DFT results

Q: What does LAK give for TiHfMoNbO8 (P2)?
A: The total magnetic moment per atom is 0.25 μ_B/atom.

Task: estimate the LDA (VWN) result for the MnSi2(001) surface (I4/mmm) (slab thickness = 14.6 Å) (remark: doubtful: the run may have ended in a false, metastable or unconverged electronic or spin state).
Answer: total magnetic moment per atom 0.00 μ_B/atom

Q: What does DFT (PBEsol) give for GaFeMn (I4mm)?
A: The total magnetic moment per atom is 0.10 μ_B/atom.

Task: estimate the hybrid DFT (HSE06) result for a (11-20) film of LaCrAs2 (about 8 Å thick (on the ordered crystal's own axes), with Y for the outermost La).
Answer: total magnetic moment per atom 0.99 μ_B/atom

Task: estimate the DFT (r2SCAN) result for CrWMoNbN2 (P4mm).
Answer: total magnetic moment per atom 0.33 μ_B/atom

Q: What does DFT (r2SCAN) give for NiCo4Ti (F-43m) (remark: doubtful)?
A: The total magnetic moment per atom is 1.05 μ_B/atom.

Q: What does DFT (PBEsol) give for the Ga2Rh3Mn(11-20) surface (P-3m1) (slab thickness = 4.2 Å)?
A: The total magnetic moment per atom is 0.67 μ_B/atom.

Q: What does BEEF-vdW give for Pd6Fe2V (Fmmm) (remark: doubtful)?
A: The total magnetic moment per atom is 0.59 μ_B/atom.